DFT results

Formula & Space group & Method & Result \\
\hline
ZrNiAl & #189 & r2SCAN & bulk modulus 148 GPa \\
CrV4O4F2 & #10 & r2SCAN+U & energy of formation -2.27 eV per atom \\
NaAl(SO4)2 & #12 & GW (G0W0@r2SCAN) & calculated band gap 9.71 eV \\
ZrOSe & #129 & G0W0@r2SCAN & least direct gap by G0W0 from r2SCAN 1.59 eV; excess of the least direct gap over the band gap by G0W0 from r2SCAN 0.00 eV \\
CaNi2As2 & #139 & r2SCAN+rVV10 & net moment 0.00 μB per atom \\
KBeF3 & #221 & HSE06 & energy of formation -2.93 eV per atom \\
SrCa2As2 & P-3m1 & r2SCAN & density 3.45 g/cm³; energy above competing phases -41 meV/atom; cohesive energy 3.74 eV/atom \\
BaAu2Se2 & #92 & r2SCAN+rVV10 & net moment 0.00 μB per atom \\
TiVB3 & #63 & r2SCAN & volume 8.7 Å³ per atom \\
Nb2Fe3Si & #194 & r2SCAN & density 7.89 g/cm³; energy above competing phases -13 meV/atom; cohesive energy 5.60 eV/atom; states at Fermi level 0.94 per eV per atom \\
NaSiH3 & #160 & HSE06 & calculated least direct gap 4.01 eV \\
MnFe2S4 & #227 & r2SCAN & density 3.82 g/cm³; energy above competing phases 48 meV/atom; cohesive energy 4.14 eV/atom; states at Fermi level 0.10 per eV per atom \\
TiV12 & #87 & PBE & net moment 0.00 μB per atom \\
K2(OH)Br & #11 & r2SCAN & energy of formation -1.66 eV per atom \\
CuPF6 & #148 & r2SCAN & shear modulus 5 GPa; Young's modulus 13 GPa \\
Cs2NaIrO4 & #139 & r2SCAN & net moment 0.00 μB per atom \\